Simulation summary

ZnSn₂CdO₄ [Pm, No. 6] by DFT-PBEsol => formation energy -1.2 eV/atom
Ag₂ZnSc [P4mm, No. 99] by SevenNet-0 (machine-learned potential) => lowest optical phonon at the zone centre (negative if imaginary) 98.16 cm⁻¹
TlLi₂SbBr₆ [R3̄, No. 148] by PET-OMat-S (machine-learned potential) => volume 34 Å³/atom
Li₃ClI₂ [Imm2, No. 44], +0.75% biaxial strain parallel to (001) by DFT-r2SCAN => energy relative to the unstrained cell 0.156 meV/atom, mean in-plane stress, positive in tension 0.116 GPa
RbSnInBr6 [P312] by DFT-HSE06 => calculated band gap 2.9 eV
Pt₃IrSi₈ [Pm3̄m, No. 221] by vdW-DF2 => volume 18 Å³/atom
CrRbSe₂ [R3m, No. 160] by DFT (LDA) => largest spin moment on one atom 2.830 μB
Sr2SbBr [P4/mmm] by MACE-MPA-0 (machine-learned potential) => lowest optical phonon at the zone centre (negative if imaginary) 42.51 cm⁻¹
GaNiV₄C₂ [P6̄m2, No. 187] by DFT-PBEsol => phonon-limited resistivity at 300 K 45 μΩ cm
AuPt₆As [Fm3̄m, No. 225], using the Pt₆AuSb cell parameters by DFT-r2SCAN => mean distance to the nearest neighbour 2.838 Å, mean distance from the As site to its 12 nearest neighbours 2.838 Å
TiZnBi [I4/mmm] by DFT-r2SCAN => formation energy -0.2 eV/atom
TiBiTe2 [P-6m2] by DFT-HSE06 => net magnetic moment 0.2 μB/atom
TaLi₇O₆ [R3, No. 146], (112̄0) plane strained biaxially by -2.25%, remaining dimensions unchanged by SCAN+rVV10 => calculated smallest direct gap 5.247 eV
AlPdHfLi [F4̄3m, No. 216] by WC => volume 15 Å³/atom
ScSbSe₃ [P2₁/m, No. 11] by PET-OMAD-S (machine-learned potential) => lowest optical phonon at the zone centre (negative if imaginary) 44.31 cm⁻¹
Zn₃MgTe₄ [Amm2, No. 38] by DFT-PBEsol => volume 31 Å³/atom
GaBiO₃ [R3c, No. 161] by DFT-PBEsol (remark: doubtful) => lattice thermal conductivity along the c axis at 300 K 4.856 W/(m K)
AlInB₂N₄ [Pm, No. 6] by DFT-r2SCAN => mean distance from the In site to its 4 nearest neighbours 2.077 Å
Cd5ZnS2Te4 [P3m1] by DFT-r2SCAN (remark: without LO-TO splitting) => highest zone-center phonon frequency 305 cm-1
La4Ir4NiPd [C2/m] by DFT-PBEsol => formation energy -0.6 eV/atom
InSiO₃ [P3̄1m, No. 162] by DFT-PBEsol => mean electronic relative permittivity 3.822, long-wavelength refractive index (mean over directions) 1.955, birefringence (extraordinary less ordinary index) 0.069
MnRh2Al3 [P4/mmm] by DFT (LDA) => net magnetic moment 0.2 μB/atom
AlInPAs [R3m, No. 160] by DFT-HSE06 => calculated smallest direct gap 1.977 eV
SnRh₇ [Fm3̄m, No. 225] by DFT-HSE06 => volume 14 Å³/atom